CaO6V2 [C2/m, No. 12] by the study of doping limits (r2SCAN, against HSE06's band edges) => n-type doping limit below the conduction-band bottom 0.44 eV, p-type doping limit above the valence-band top 1.96 eV, lower doping limit 0.44 eV
MoS6Ta2 [P6_3/m, No. 176] by r2SCAN+rVV10 => density 6.35 g/cm³, energy above competing phases 16 meV/atom, cohesive energy 5.69 eV/atom, states at Fermi level 0.44 per eV per atom
As4K2Zn5 [Cmcm, No. 63], (001) surface plane by r2SCAN+rVV10 => surface energy 0.63 J/m2
Ag3VO4 [C2/c] by r2SCAN => computed band gap 1.16 eV
ZrRhZn [Cmcm], (001) surface by r2SCAN => work function 4.11 eV
C6F12Te2 [P2_1/c, No. 14], (10-2) surface plane by r2SCAN+rVV10 => surface energy 0.11 J/m2
AlO3Sc perovskite [Pnma, No. 62] by r2SCAN+rVV10 => shear modulus 134 GPa, Young's modulus 338 GPa [experiment: shear modulus 140 GPa (perovskite, isotropic aggregate value)]
Sr2GaO3Br [P4/nmm] by r2SCAN => bulk modulus 43 GPa
PaCu2Ga2 [I4/mmm] by r2SCAN => density 9.93 g/cm³, energy above competing phases 7 meV/atom, cohesive energy 4.27 eV/atom, states at Fermi level 0.54 per eV per atom
Ba2ZnV2O8 [P21/c], (10-1) surface by r2SCAN+U => surface energy 0.68 J/m2
In7Ga24VN32 [P-43m] by r2SCAN => shear modulus 91 GPa, Young's modulus 234 GPa
Ag3LiMg [P2_1/m, No. 11], (112) surface plane by r2SCAN => work function 3.86 eV